Calculated properties

r²SCAN gives Sr3Pd3Cd (Cmcm) a formation enthalpy of -0.61 eV per atom.

Measurements on MgGeO3 (phase not stated) find a formation enthalpy of -1208.3 kJ/mol (298 K). HSE06+D3 gives ilmenite-type MgGeO$_3$ (R$\bar{3}$) a formation enthalpy of -2.31 eV per atom.

r²SCAN predicts that tetragonal BaPd$_2$Zn$_2$ (I4/mmm) has a formation enthalpy of -0.53 eV per atom.

r²SCAN gives orthorhombic RbThF$_5$ (Pbcm) a formation enthalpy of -4.08 eV per atom.